optB88-vdW run on chalcopyrite cadmium tin phosphide(110) surface (I-42d), d_slab = 6.3 Å finished: electron affinity = 4.8 eV [experiment: CdSnP2 (chalcopyrite, I-42d): electron affinity 4.41 eV]